DFT results

Task: estimate the r²SCAN result for an O atom (bonded to 2 Ga and 1 Zn; 2.81 Å from the defect) at an O vacancy holding one H (charge -1; as H on metal; the missing O was bonded to 1 Ga and 2 Zn; nearest metals Ga at 1.8 Å, Zn at 2.3 Å, Zn at 2.7 Å, In at 3.1 Å and Ga at 3.8 Å) in low-density non-crystalline InGaZnO4 (mass density 4.75 g/cm³) (remark: such values missed their lab check; a learned potential made the glass; metals trap two of the electrons, and in HSE06 such forms are almost never as stable as charge +1).
Answer: oxygen-17 quadrupolar coupling C_Q 5.42 MHz and EFG asymmetry parameter η 0.36